{"compound": "TaWSi4", "space_group": "C2/m, No. 12", "system": "Ti replacing Ta (Ti_{Ta}), 1 in every 6 substituted", "method": "DFT (PBE)", "energy of substitution [eV]": -0.12}
{"compound": "Ba2HfPbO6", "space_group": "P4/mmm, No. 123", "system": "In replacing Pb (In_{Pb}), 1 in every 4 substituted", "method": "DFT (PBEsol)", "energy of substitution [eV]": -0.43}
{"compound": "NbWCN", "space_group": "P3m1, No. 156", "system": "Hf replacing W (Hf_{W}), 1 in every 9 substituted", "method": "r2SCAN meta-GGA", "remark": "doubtful: it includes the strain energy of another functional's geometry", "energy of substitution [eV]": -2.41}
{"compound": "molybdenum mononitride", "space_group": "P6_3/mmc, No. 194", "system": "Bi replacing Mo (Bi_{Mo}) (site 1 of 2), 1 in every 16 substituted", "method": "DFT (PBE)", "remark": "doubtful: it includes the strain energy of another functional's geometry", "energy of substitution [eV]": 6.17}
{"compound": "Bi4S3Te3", "system": "P substituting for S (3-fold site) in a sheet, 1 in 6", "method": "DFT (PBE)", "energy of substitution [eV]": 1.77}
{"compound": "LiBC", "space_group": "P63/mmc", "system": "Mg substituting for Li, 1 in 18", "method": "DFT (PBEsol)", "remark": "doubtful: it includes the strain energy of another functional's geometry", "energy of substitution [eV]": 1.07}
{"compound": "Ga2Al2As3P", "space_group": "Pm", "system": "Zn substituting for Ga (next to 2 As and 2 P), 1 in 8", "method": "DFT (PBE)", "remark": "doubtful: it includes the strain energy of another functional's geometry", "energy of substitution [eV]": 0.76}
{"compound": "Zn6S5Se", "space_group": "Cm, No. 8", "system": "P replacing S (P_{S}) (site 1 of 5), 1 in every 10 substituted", "method": "r2SCAN+D4", "remark": "doubtful: it includes the strain energy of another functional's geometry", "energy of substitution [eV]": 2.66}
{"compound": "IrCuAl4", "space_group": "R-3m, No. 166", "system": "Fe replacing Ir (Fe_{Ir}), 1 in every 4 substituted", "method": "DFT (PBEsol)", "remark": "doubtful: it includes the strain energy of another functional's geometry", "energy of substitution [eV]": 1.88}
{"compound": "Hf2ZrC3", "space_group": "Immm", "system": "N substituting for C (site 2 of 2), 1 in 15", "method": "DFT (PBE)", "energy of substitution [eV]": -2.09}
{"compound": "Nb2WMoSe8", "space_group": "Pmm2, No. 25", "system": "Cl replacing Se (Cl_{Se}) (site 2 of 4), 1 in every 16 substituted", "method": "PET-OMAD-S (machine-learned potential)", "remark": "doubtful: it includes the strain energy of another functional's geometry", "energy of substitution [eV]": -0.94}
{"compound": "hexagonal cesium cadmium tribromide", "system": "In replacing Cd (In_{Cd}), 1 in every 6 substituted", "method": "DFT (PBEsol)", "energy of substitution [eV]": 0.82}
{"compound": "NbWMo2S8", "space_group": "Pmm2, No. 25", "system": "P replacing S (P_{S}) (site 4 of 4), 1 in every 16 substituted", "method": "PBE+D3(BJ)", "energy of substitution [eV]": 1.98}
{"compound": "Li2TaNbS6", "space_group": "Pmc2_1, No. 26", "system": "W replacing Ta (W_{Ta}), 1 in every 4 substituted", "method": "PET-OMat-S (machine-learned potential)", "energy of substitution [eV]": 1.68}
{"compound": "Cu4SbAs", "space_group": "P4mm, No. 99", "system": "Ge replacing As (Ge_{As}), 1 in every 4 substituted", "method": "DFT (PBEsol)", "energy of substitution [eV]": 0.06}
{"compound": "CaMgAsBr", "space_group": "Pmm2, No. 25", "system": "P replacing As (P_{As}), 1 in every 8 substituted", "method": "PET-OMAD-S (machine-learned potential)", "energy of substitution [eV]": -0.03}
{"compound": "Ge7Si5", "space_group": "R3, No. 146", "system": "P replacing Si (P_{Si}) (site 1 of 5), 1 in every 10 substituted", "method": "PET-OMAD-S (machine-learned potential)", "energy of substitution [eV]": 0.26}
{"compound": "Cs3RbBr2I2", "space_group": "R-3m, No. 166", "system": "Te replacing I (Te_{I}), 1 in every 8 substituted", "method": "DFT (PBEsol)", "energy of substitution [eV]": 2.85}
{"compound": "α-SnO", "space_group": "P4/nmm", "system": "Sb substituting for Sn, 1 in 16", "method": "DFT-LDA", "remark": "doubtful: it includes the strain energy of another functional's geometry", "energy of substitution [eV]": 1.10}
{"compound": "InGa2P3", "space_group": "P3m1", "system": "Cd substituting for Ga (site 1 of 2), 1 in 8", "method": "r2SCAN meta-GGA", "energy of substitution [eV]": 1.47}
{"compound": "Hf2Ta2NbC5", "space_group": "Cm, No. 8", "system": "Pb replacing Ta (Pb_{Ta}) (site 2 of 2), 1 in every 6 substituted", "method": "PET-OMAD-S (machine-learned potential)", "energy of substitution [eV]": 7.55}
{"compound": "niobium monophosphide", "space_group": "I4_1md, No. 109", "system": "Ti replacing Nb (Ti_{Nb}), 1 in every 18 substituted", "method": "WC", "remark": "doubtful: it includes the strain energy of another functional's geometry", "energy of substitution [eV]": -0.08}
{"compound": "LiCaSn", "space_group": "P-6m2, No. 187", "system": "Cd replacing Li (Cd_{Li}) (3-fold site), 1 in every 12 substituted", "method": "r2SCAN+rVV10", "energy of substitution [eV]": -0.17}
{"compound": "MnP-type palladium monosilicide", "space_group": "Pnma, No. 62", "system": "Zn replacing Si (Zn_{Si}), 1 in every 16 substituted", "method": "r2SCAN meta-GGA", "remark": "doubtful: it includes the strain energy of another functional's geometry", "energy of substitution [eV]": -0.39}
{"compound": "Ag5PS4Cl2", "space_group": "Amm2, No. 38", "system": "Br replacing S (Br_{S}) (4-fold site), 1 in every 12 substituted", "method": "PET-OMat-S (machine-learned potential)", "energy of substitution [eV]": 0.46}
{"compound": "Ag4Br3Cl", "space_group": "Pm-3m, No. 221", "system": "Zn replacing Ag (Zn_{Ag}) (next to 6 Br), 1 in every 16 substituted", "method": "MACE-MPA-0 (machine-learned potential)", "energy of substitution [eV]": -0.31}
{"compound": "aluminum orthotantalate", "space_group": "C2/m, No. 12", "system": "Cl replacing O (Cl_{O}) (site 1 of 4), 1 in every 24 substituted", "method": "r2SCAN meta-GGA", "remark": "doubtful: it includes the strain energy of another functional's geometry", "energy of substitution [eV]": 5.98}
{"compound": "Cs2BaHfS4", "space_group": "P-3m1, No. 164", "system": "K replacing Ba (K_{Ba}), 1 in every 4 substituted", "method": "DFT (PBE)", "energy of substitution [eV]": 2.99}
{"compound": "Pd6GeSi2", "space_group": "P31m, No. 157", "system": "Au replacing Pd (Au_{Pd}) (11-fold site), 1 in every 18 substituted", "method": "DFT (PBEsol)", "energy of substitution [eV]": 0.76}
{"compound": "Sr2TiNbO6", "space_group": "I4/m, No. 87", "system": "Ca replacing Sr (Ca_{Sr}), 1 in every 6 substituted", "method": "DFT (PBEsol)", "energy of substitution [eV]": 0.35}
{"compound": "Al3BiAsSb", "space_group": "P3m1", "system": "Ga substituting for Al (next to 1 As and 3 Sb), 1 in 12", "method": "MACE-MPA-0 (machine-learned potential)", "energy of substitution [eV]": 0.02}
{"compound": "Si4Ge3Sn", "space_group": "R3m, No. 160", "system": "Mg replacing Sn (Mg_{Sn}), 1 in every 4 substituted", "method": "optB88-vdW", "remark": "doubtful: it includes the strain energy of another functional's geometry", "energy of substitution [eV]": 0.46}